First-principles data

Valence-band holes in ordered BeTe<sub>0.6</sub>Se<sub>0.4</sub> (space group I-4m2) was studied in HSE06 + SOC, where its Seebeck coefficient at 300 K and a carrier concentration of 1e+18 cm⁻³ equals 373 uV/K, its Seebeck coefficient at 300 K and a carrier concentration of 1e+19 cm⁻³ equals 193 uV/K, its Seebeck coefficient at 300 K and a carrier concentration of 1e+20 cm⁻³ equals 84 uV/K and its Seebeck coefficient at 300 K and a carrier concentration of 1e+21 cm⁻³ equals 33 uV/K.

rhodium diarsenide (space group P2<sub>1</sub>/c) (300 K) was studied in DFT (r2SCAN), where its phonon frequency below which 50% of the heat is carried for a grain size of 100 nm equals 111 cm^-1 and its phonon frequency below which 90% of the heat is carried for a grain size of 100 nm equals 198 cm^-1.